MgRh4Zn3 (space group R-3m), (11-20) surface, 10.6 Å film by GGA-PBEsol -> specific surface energy 1.92 J/m2
Hf4IrAu (space group P4/mmm), (110) surface, 9.1 Å film by MS1 (remark: doubtful: it includes the strain energy of another functional's geometry) -> specific surface energy 1.89 J/m2
Pb2SnSSe2(1 0 0) surface (space group Imm2), 6.3 Å thick layer by SCAN (remark: doubtful: it includes the strain energy of another functional's geometry) -> specific surface energy 0.54 J/m2
TlHfS2F (space group P21/m), (010) surface, 12.7 Å film by SevenNet-0 (machine-learned potential) -> specific surface energy 0.43 J/m2